Task: estimate the r2SCAN ΔSCF on r2SCAN+rVV10 geometries result for a surface Al atom (bonded to 3 O, and to N of the adsorbate; 0.5 Å above the adsorbate-free surface's top heavy atom) beside intact adsorbed SiH2(NHtBu)2 on clean α-Al2O3(0001) (surface concentration Γ = 0.73 nm⁻²) (remark: its lab check passed, but had no case like this; partly dissociated, with a bond stretched by over 18%; a bond of the surface opens).
Answer: binding energy offset of the aluminum 2p3/2 photoemission peak from the substrate's own peak -0.29 eV, ΔBE_initial(Al 2p3/2) vs. substrate peak -0.51 eV and final-state contribution to the Al 2p3/2 core-level shift relative to the substrate peak 0.22 eV